First-principles data

sudburyite (PdSb) (P63/mmc), (10-11) surface; r²SCAN+rVV10; electron work function 4.77 eV
tetragonal CaInN (P4/nmm, No. 129), Vac<sub>N</sub><sup>0</sup> defect, nitrogen-rich environment; r2SCAN meta-GGA; formation energy E<sub>f</sub> 0.51 eV
NdSbTe (P4/nmm); r²SCAN+rVV10; enthalpy of formation -1.41 eV per atom
tetragonal Hf<sub>2</sub>ZrSi<sub>2</sub> (P4/mbm, No. 127); r2SCAN meta-GGA; G-modulus 99 GPa; Young's modulus (Y) 242 GPa
orthorhombic Ti<sub>2</sub>Ni<sub>3</sub> (Cmcm, No. 63); r2SCAN meta-GGA; volume per atom 12.6 Å3/atom
monoclinic La₂TbAu₂As₄ (C2/m); DFT-LDA; volume per atom 23.5 Å3/atom
tetragonal Sr<sub>4</sub>As<sub>2</sub>O (I4/mmm, No. 139); r²SCAN+rVV10; magnetization M 0.00 μB/atom
orthorhombic Al<sub>5</sub>As<sub>3</sub>Se<sub>3</sub>(010) surface (Pmc2<sub>1</sub>, No. 26); r²SCAN+rVV10; specific surface energy 0.65 J/m^2
orthorhombic Co<sub>8</sub>Pt<sub>16</sub>BP<sub>3</sub> (Pmm2, No. 25); r2SCAN meta-GGA; volume per atom 14.2 Å3/atom
rhombohedral LaInSe<sub>2</sub> (R-3m, No. 166); r2SCAN meta-GGA; compression modulus 36 GPa
rhombohedral Ni<sub>10</sub>Co<sub>5</sub>O<sub>16</sub> (R-3m, No. 166); r²SCAN+U (remark: the magnetic order is undecided); energy change from FM to the most stable non-FM ordering -89 meV per magnetic atom
orthorhombic NiPd<sub>2</sub>Hg<sub>2</sub>Al<sub>2</sub>(010) surface (Cmmm, No. 65), spin polarization neglected; r2SCAN meta-GGA; specific surface energy 0.58 J/m^2
hexagonal Be<sub>4</sub>Nb<sub>4</sub>N<sub>7</sub>(10-12) surface (P6<sub>3</sub>/m, No. 176); r2SCAN meta-GGA (remark: may be polar); specific surface energy 2.34 J/m^2
C54 TiGe2 (Fddd), (311) surface; DFT-LDA; electron work function 4.47 eV
monoclinic Cs<sub>2</sub>Ba<sub>4</sub>Ag<sub>2</sub>Au<sub>21</sub> (C2/m, No. 12); r2SCAN meta-GGA; compression modulus 30 GPa
tetragonal Lu<sub>2</sub>CuAl(212) surface (P4/mmm, No. 123); DFT (PBEsol); specific surface energy 1.49 J/m^2
rhombohedral MgSnO<sub>3</sub> (magnesium metastannate) (R3c, No. 161); HSE06 hybrid DFT (remark: or more); HSE06 minimum direct CB1–CB2 splitting near the CBM 3 eV
K3Na(SO4)2 (P-3m1); r2SCAN meta-GGA; compression modulus 38 GPa
orthorhombic SrMgO<sub>2</sub>(102) surface (Pnma, No. 62); r2SCAN meta-GGA; specific surface energy 1.07 J/m^2
tetragonal CdIn<sub>2</sub>ZrS<sub>6</sub> (I4<sub>1</sub>md, No. 109); r²SCAN+rVV10; theoretical bandgap energy 1.63 eV
W7MoSe16 (P-6m2); HSE06 hybrid DFT; theoretical E<sub>g</sub> (with SOC) 1.40 eV
HfTa2C3 (P4/nmm); r2SCAN meta-GGA; volume per atom 11.5 Å3/atom
orthorhombic CsAgF<sub>4</sub> (cesium tetrafluoroargentate(III)) (Cmc2<sub>1</sub>, No. 36); r²SCAN+rVV10; calculated density 4.30 g cm⁻³; energy relative to the most stable decomposition products 47 meV atom⁻¹; crystal binding energy relative to isolated atoms 3.14 eV per atom
monoclinic Ir<sub>8</sub>Ge<sub>7</sub>B (Pm, No. 6); r2SCAN meta-GGA; G-modulus 66 GPa; Young's modulus (Y) 177 GPa
hexagonal Ti<sub>2</sub>Be<sub>3</sub>Ga(11-21) surface (P6<sub>3</sub>/mmc, No. 194); r2SCAN meta-GGA; specific surface energy 2.41 J/m^2
monoclinic Co<sub>4</sub>IrPd<sub>4</sub> (C2/m, No. 12); r2SCAN meta-GGA; volume per atom 13.3 Å3/atom
Mg3Hf4ZrN8 (P-4m2); revTPSS; calculated density 9.11 g cm⁻³; N(E<sub>F</sub>) 0.14 per eV per atom
orthorhombic ordered W<sub>0.5</sub>Mo<sub>0.5</sub>(010) surface (Cmmm, No. 65); r2SCAN meta-GGA; specific surface energy 3.27 J/m^2
hexagonal Mo<sub>4</sub>Be<sub>3</sub>B<sub>5</sub> (P6<sub>3</sub>/mmc, No. 194); DFT-LDA; G-modulus 216 GPa; Young's modulus (Y) 520 GPa
TiW4C5 (R-3m); r2SCAN meta-GGA; calculated density 13.60 g cm⁻³; energy relative to the most stable decomposition products 4 meV atom⁻¹; crystal binding energy relative to isolated atoms 7.81 eV per atom; N(E<sub>F</sub>) 0.11 per eV per atom
tetragonal Ta<sub>3</sub>Nb<sub>2</sub>S<sub>2</sub> (I4/mmm, No. 139); DFT (PBEsol); magnetization M 0.00 μB/atom
orthorhombic CS<sub>2</sub> (carbon disulfide) (Cmce, No. 64); HSE06 hybrid DFT; theoretical minimum direct energy gap 3.87 eV